Simulation summary

| formula | system | theory | remark | E<sub>seg</sub> at the most stable site vs. the same site type in bulk NiAl (negative if bound) [eV] |
|---|---|---|---|---|
| interstitial F at the Σ5 (310)[001] symmetric tilt grain boundary in CsCl-type NiAl | 1.29 solute atoms per nm² | RPBE | not checked against measurements | -2.04 |